## AuAg [Pm-3m]
EAM (force field) results
volume per atom: 17.2 Å3/atom

## NbW7 [P4/mmm], at 4 GPa
r²SCAN+SOC results
volume per atom: 15.9 Å3/atom

## orthorhombic Nd2Co2Al [Immm], at 5 GPa
GGA-PBEsol results
volume per atom: 17.0 Å3/atom

## orthorhombic PdGe2 [Cmce]
GGA-PBEsol results
volume per atom: 17.1 Å3/atom

## rhombohedral Mo4ReS6Te4 [R3m], at 2 GPa
r²SCAN+D3(BJ) results
volume per atom: 19.7 Å3/atom

## orthorhombic CaSO [Imm2]
MS1 results
volume per atom: 18.7 Å3/atom

## triclinic C3Cl6 [P-1]
rVV10 results
volume per atom: 21.3 Å3/atom

## hexagonal Zr6PdSe2 [P-62m]
HSEsol results
volume per atom: 19.4 Å3/atom